Simulation summary

interface of BaHf0.25Ge0.75O3 with YGa0.25Lu0.75O3 on a (001) BaHf0.25Ge0.75O3 substrate by a dielectric-dependent hybrid+SOC → valence band step from YGa0.25Lu0.75O3 to BaHf0.25Ge0.75O3 -0.451 eV, computed E_g(BaHf0.25Ge0.75O3) 3.598 eV, computed E_g(YGa0.25Lu0.75O3) 5.941 eV
interface of KTaO3 with AgTaO3 on a (001) SrTiO3 substrate by a dielectric-dependent hybrid+SOC → valence band step from AgTaO3 to KTaO3 -0.766 eV, computed E_g(KTaO3) 3.854 eV, computed E_g(AgTaO3) 3.285 eV
interface of β-Ga2O3 with β-(Al0.375Ga0.625)2O3 on a (−201) β-AlGaO3 substrate by a dielectric-dependent hybrid+SOC (remark: this method failed a lab check: barrier for holes) → valence band step from β-(Al0.375Ga0.625)2O3 to β-Ga2O3 0.144 eV
Ge0.875Sn0.125/ZnSe on Ge(110) by HSE06+SOC → valence band step from ZnSe to Ge0.875Sn0.125 1.820 eV, computed E_g(Ge0.875Sn0.125) 0.266 eV, computed E_g(ZnSe) 2.319 eV
interface of SrZr0.5Ti0.5O3 with SrHfO3 on a (001) SrZr0.5Ti0.5O3 substrate by a dielectric-dependent hybrid+SOC → valence band step from SrHfO3 to SrZr0.5Ti0.5O3 0.287 eV, computed E_g(SrZr0.5Ti0.5O3) 4.598 eV, computed E_g(SrHfO3) 6.327 eV
interface of β-(Al0.625Ga0.375)2O3 with β-(Al0.25Ga0.75)2O3 on a (−201) β-(Al0.625Ga0.375)2O3 substrate by a dielectric-dependent hybrid+SOC (remark: this method failed a lab check: barrier for holes) → valence band step from β-(Al0.25Ga0.75)2O3 to β-(Al0.625Ga0.375)2O3 -0.255 eV
interface of In0.6875Al0.1875Ga0.125As with Hg0.4375Cd0.0625Mg0.5S0.8125Se0.125Te0.0625 on a (110) InP substrate by HSE06+SOC → valence band step from Hg0.4375Cd0.0625Mg0.5S0.8125Se0.125Te0.0625 to In0.6875Al0.1875Ga0.125As 1.075 eV, computed E_g(In0.6875Al0.1875Ga0.125As) 0.816 eV, computed E_g(Hg0.4375Cd0.0625Mg0.5S0.8125Se0.125Te0.0625) 1.750 eV
β-Al1.25Ga0.75O3/β-Al0.5In0.25Ga1.25O3 on β-Ga2O3(010) by a dielectric-dependent hybrid+SOC (remark: this method failed a lab check: barrier for holes) → valence band step from β-Al0.5In0.25Ga1.25O3 to β-Al1.25Ga0.75O3 -0.152 eV
interface of In0.0625Al0.875Ga0.0625N with In0.1875Al0.375Ga0.4375N on a (0001) GaN substrate by HSE06+SOC (remark: this method failed a lab check: barrier for holes) → valence band step from In0.1875Al0.375Ga0.4375N to In0.0625Al0.875Ga0.0625N -0.427 eV
BaTiO3/CaZrO3 on SrTiO3(001) by a dielectric-dependent hybrid+SOC → valence band step from CaZrO3 to BaTiO3 0.828 eV, computed E_g(BaTiO3) 3.203 eV, computed E_g(CaZrO3) 6.229 eV
interface of KNbO3 with CaHf0.25Ti0.75O3 on a (001) SrTiO3 substrate by a dielectric-dependent hybrid+SOC → valence band step from CaHf0.25Ti0.75O3 to KNbO3 0.016 eV, computed E_g(KNbO3) 2.983 eV, computed E_g(CaHf0.25Ti0.75O3) 4.043 eV
interface of MgSeTe (Te content 93.75%) with InSb on a (110) InSb substrate by HSE06+SOC → valence band step from InSb to MgSe0.0625Te0.9375 -1.504 eV, computed E_g(MgSe0.0625Te0.9375) 2.753 eV, computed E_g(InSb) 0.077 eV
interface of AlGaN (Al content 43.75%) with In0.3125Al0.25Ga0.4375N on a (10−10) GaN substrate by HSE06+SOC (remark: this method failed a lab check: barrier for holes) → valence band step from In0.3125Al0.25Ga0.4375N to Al0.4375Ga0.5625N -0.317 eV
Al0.75Ga0.25Sb/MgSe0.5Te0.5 on Al0.1875Ga0.8125Sb(110) by HSE06+SOC → valence band step from MgSe0.5Te0.5 to Al0.75Ga0.25Sb 1.658 eV, computed E_g(Al0.75Ga0.25Sb) 1.363 eV, computed E_g(MgSe0.5Te0.5) 2.925 eV
interface of YLuO3 with SrZr0.25Ti0.75O3 on a (001) YLuO3 substrate by a dielectric-dependent hybrid+SOC → valence band step from SrZr0.25Ti0.75O3 to YLuO3 0.291 eV, computed E_g(YLuO3) 6.357 eV, computed E_g(SrZr0.25Ti0.75O3) 3.650 eV
interface of InP with CdS on a (110) InP substrate by HSE06+SOC → valence band step from CdS to InP 0.909 eV, computed E_g(InP) 1.384 eV, computed E_g(CdS) 2.087 eV [expt.: the interface of InP with CdS: valence band offset = 0.77 eV (in size, (100) face, crystalline CdS on InP(100), photoemission)]
Al0.1875Ga0.8125As0.375Sb0.625/In0.625Al0.375As0.875Sb0.125 on InP(110) by HSE06+SOC → valence band step from In0.625Al0.375As0.875Sb0.125 to Al0.1875Ga0.8125As0.375Sb0.625 0.376 eV, computed E_g(In0.625Al0.375As0.875Sb0.125) 0.939 eV
interface of PbTiO3 with SrZr0.75Sn0.25O3 on a (001) KTaO3 substrate by a dielectric-dependent hybrid+SOC → valence band step from SrZr0.75Sn0.25O3 to PbTiO3 1.656 eV, computed E_g(PbTiO3) 2.368 eV, computed E_g(SrZr0.75Sn0.25O3) 6.425 eV
interface of CdMgSe (Cd content 87.5%) with GaAsSb (Sb content 81.25%) on a (110) Cd0.875Mg0.125Se substrate by HSE06+SOC → valence band step from GaAs0.1875Sb0.8125 to Cd0.875Mg0.125Se -1.531 eV, computed E_g(Cd0.875Mg0.125Se) 1.616 eV, computed E_g(GaAs0.1875Sb0.8125) 0.357 eV
interface of Sr0.5Pb0.5HfO3 with BaHf0.75Ge0.25O3 on a (001) BaHf0.75Ge0.25O3 substrate by a dielectric-dependent hybrid+SOC → valence band step from BaHf0.75Ge0.25O3 to Sr0.5Pb0.5HfO3 0.991 eV, computed E_g(Sr0.5Pb0.5HfO3) 4.303 eV, computed E_g(BaHf0.75Ge0.25O3) 5.848 eV
interface of LaScO3 with KNb0.5Sb0.5O3 on a (001) KTaO3 substrate by a dielectric-dependent hybrid+SOC → valence band step from KNb0.5Sb0.5O3 to LaScO3 0.313 eV, computed E_g(LaScO3) 6.200 eV, computed E_g(KNb0.5Sb0.5O3) 4.470 eV
β-Al0.75Ga1.25O3/β-Ga2O3 on β-Al0.75Ga1.25O3(001) by a dielectric-dependent hybrid+SOC (remark: this method failed a lab check: barrier for holes) → valence band step from β-Ga2O3 to β-Al0.75Ga1.25O3 -0.039 eV
interface of β-Ga2O3 with β-Al0.75In0.5Ga0.75O3 on a (001) β-Al0.75In0.5Ga0.75O3 substrate by a dielectric-dependent hybrid+SOC (remark: this method failed a lab check: barrier for holes) → valence band step from β-Al0.75In0.5Ga0.75O3 to β-Ga2O3 -0.005 eV
BaTiO3/NaTa0.5Nb0.5O3 on La0.5Bi0.5GaO3(001) by a dielectric-dependent hybrid+SOC → valence band step from NaTa0.5Nb0.5O3 to BaTiO3 0.557 eV, computed E_g(BaTiO3) 3.201 eV, computed E_g(NaTa0.5Nb0.5O3) 3.949 eV
interface of Ge with Hg0.25Zn0.375Mg0.375S on a (110) Ge substrate by HSE06+SOC → valence band step from Hg0.25Zn0.375Mg0.375S to Ge 2.078 eV, computed E_g(Ge) 0.716 eV, computed E_g(Hg0.25Zn0.375Mg0.375S) 2.539 eV
β-AlGaO3/β-Al1.5Ga0.5O3 on β-Al1.5Ga0.5O3(−201) by a dielectric-dependent hybrid+SOC (remark: this method failed a lab check: barrier for holes) → valence band step from β-Al1.5Ga0.5O3 to β-AlGaO3 0.170 eV
interface of Ge with HgZnSe (Hg content 6.25%) on a (110) GaAs substrate by HSE06+SOC → valence band step from Hg0.0625Zn0.9375Se to Ge 1.396 eV, computed E_g(Ge) 0.711 eV, computed E_g(Hg0.0625Zn0.9375Se) 2.078 eV
β-Al0.75In0.25GaO3/β-Al1.5Ga0.5O3 on β-Al0.5Ga1.5O3(−201) by a dielectric-dependent hybrid+SOC (remark: this method failed a lab check: barrier for holes) → valence band step from β-Al1.5Ga0.5O3 to β-Al0.75In0.25GaO3 0.463 eV
interface of LaAl0.75Sc0.25O3 with Ba0.5Pb0.5TiO3 on a (001) SrTiO3 substrate by a dielectric-dependent hybrid+SOC → valence band step from Ba0.5Pb0.5TiO3 to LaAl0.75Sc0.25O3 -1.059 eV, computed E_g(LaAl0.75Sc0.25O3) 6.115 eV, computed E_g(Ba0.5Pb0.5TiO3) 2.465 eV
interface of ZnO with MgZnO (Mg content 25%) on a (0001) ZnO substrate by HSE06+SOC (remark: this method failed a lab check: barrier for holes) → valence band step from Mg0.25Zn0.75O to ZnO 0.230 eV
interface of KNbO3 with SrSnO3 on a (001) SrSnO3 substrate by a dielectric-dependent hybrid+SOC → valence band step from SrSnO3 to KNbO3 0.734 eV, computed E_g(KNbO3) 2.796 eV, computed E_g(SrSnO3) 4.281 eV
interface of LaYO3 with BaZr0.75Hf0.25O3 on a (001) LaYO3 substrate by a dielectric-dependent hybrid+SOC → valence band step from BaZr0.75Hf0.25O3 to LaYO3 0.189 eV, computed E_g(LaYO3) 6.857 eV, computed E_g(BaZr0.75Hf0.25O3) 5.179 eV